Computed values

We ran rev-vdW-DF2 on the reaction HI* + O* → OH* + I* on Al/Cu-terminated η2-CuAl(001) (axes b < c < a) and found that its I-H bond length in the transition state (breaking bond) is 1.65 Å, its transition-state H–O distance for the bond being formed is 2.11 Å, its rigid-slab imaginary frequency at the first-order saddle point, given as a positive number is 35 cm^-1, its net adsorbate charge at the transition state from Bader analysis is -1.61 e and its ZPVE correction to the forward barrier height is -0.02 eV.